DFT results

Q: What does r2SCAN give for substitutional Mn on the Al sublattice at the Σ3 (112)/[11̄0] STGB in L1_2 Al₃Sc (lowest-energy site, one solute atom per 1.64 nm²)?
A: The nearest Al neighbor distance of the Mn solute is 2.77 Å, the nearest Sc neighbor distance of the Mn solute is 2.89 Å, the Bader charge of solute Mn is -0.06 e, the Hirshfeld spin moment of the Mn solute is 3.84 μ_B and the site volume of the Mn solute from Voronoi tessellation is 18.4 Å³.